DFT results

1T-titanium disulphide, Ge incorporated on the Ti sublattice (Ge(Ti)), 1 in 9 by r2SCAN+D3(BJ) -> substitution energy 4.24 eV
Nb7C3N4 (space group P-6m2) by HSE06 -> density of states within about 0.4 eV of the Fermi level 0.351 states/eV per atom, shear modulus (Hill average) 199.2 GPa, Young's modulus (Hill average) 495.9 GPa, elastic constant C11 588.9 GPa, elastic constant C12 206.6 GPa, elastic constant C13 118.3 GPa
(110)-oriented Zr4Ta2C5 surface (space group C2/m), 9.3 Å film by BLYP -> work function 2.53 eV
Mg3Sn2ZnO6 (space group Pm) by HSE06+D3(BJ) -> calculated widest gap near the Fermi level 2.868 eV, calculated gap between filled and empty levels 2.868 eV